- monoclinic IrRh₂Co₃ (space group Cm): PET-OMat-S (machine-learned potential) shear modulus (Hill average) 100.9 GPa, Young's modulus (Hill average) 250.4 GPa, Poisson's ratio (Hill average) 0.241, longitudinal speed of sound in a polycrystal 4.857 km/s, transverse speed of sound in a polycrystal 2.838 km/s, elastic Debye temperature 401.7 K